Q: What does r²SCAN give for NaCuO [No. 139]?
A: The shear modulus G is 24.6 GPa, the elastic modulus (E) is 63.8 GPa, the Poisson coefficient is 0.30, the density is 3.82 g/cm^3, the hydrostatic bulk modulus is 51.9 GPa and the A^U is 0.83.

Q: What does r²SCAN give for Zr3Ni2Zn3 [P-62m]?
A: The shear modulus G is 39.3 GPa, the elastic modulus (E) is 107 GPa, the Poisson coefficient is 0.36, the density is 7.30 g/cm^3, the hydrostatic bulk modulus is 124 GPa and the A^U is 0.86.